DFT results

formula	space group	method	nγ − nβ
triclinic NbS2ICl	P-1, no. 2	derived from perturbation theory for the dielectric response (r2SCAN)	0.222
monoclinic TlIClF	P2_1/m, no. 11	derived from perturbation theory for the dielectric response (r2SCAN)	0.416
monoclinic TlIBrF	P2_1/m, no. 11	derived from perturbation theory for the dielectric response (r2SCAN)	0.512
orthorhombic LuSBr	Pmmn, no. 59	derived from perturbation theory for the dielectric response (r2SCAN)	0.033
monoclinic AuOCl	P2_1/c, no. 14	derived from perturbation theory for the dielectric response (r2SCAN)	0.190
monoclinic NbSe2I2	C2/m, no. 12	derived from perturbation theory for the dielectric response (r2SCAN)	0.085